First-principles data

AlSc2N3 in No. 12, C2/m-type order, 44% pairs of dissimilar atoms | PET-MAD-S 1.6 (machine-learned potential) | configurational energy relative to the ordered C2/m structure containing 50% unlike pairs -33.52 meV per atom
Mg2ZnO3 in No. 12, C2/m-type order, 44% pairs of dissimilar atoms | LDA (remark: doubtful: it includes the strain energy of another functional's geometry) | configurational energy relative to the ordered C2/m structure containing 50% unlike pairs 3.774 meV per atom
Sc2InN3 in No. 12, C2/m-type order, 44% pairs of dissimilar atoms | LDA (VWN) (remark: doubtful: it includes the strain energy of another functional's geometry) | configurational energy relative to the ordered C2/m structure containing 50% unlike pairs -5.699 meV per atom
ordered In0.625Al0.375N in No. 12, C2/m-type order, 58% pairs of dissimilar atoms | r²SCAN | configurational energy relative to the ordered C2/m structure containing 50% unlike pairs 10.83 meV per atom
Ta2Nb4C3 in No. 12, C2/m-type order, 39% pairs of dissimilar atoms | MACE-MPA-0 (machine-learned potential) | configurational energy relative to the ordered C2/m structure containing 50% unlike pairs 3.903 meV per atom
YSc2N3 in No. 12, C2/m-type order, 44% pairs of dissimilar atoms | PET-OMAD-S+D3(BJ) (machine-learned potential) | configurational energy relative to the ordered C2/m structure containing 50% unlike pairs -8.655 meV per atom
Pt3S2Se4 in No. 12, C2/m-type order, 44% pairs of dissimilar atoms | PBE+D3(BJ) | configurational energy relative to the ordered C2/m structure containing 50% unlike pairs 1.703 meV per atom
Hf2TaC3 in No. 12 | optB88-vdW (remark: doubtful: it includes the strain energy of another functional's geometry) | configurational energy relative to the ordered C2/m structure containing 50% unlike pairs -1.778 meV per atom